According to DFT-PBEsol, Sr2Mn2O5 (P4/mmm) (ferromagnetic (100) sheets with alternating magnetization) has a magnetic moment of 0.0 μB per atom.
According to DFT-PBEsol, MnPtNi6 (P4/mmm) (remark: doubtful) has a magnetic moment of 0.8 μB per atom.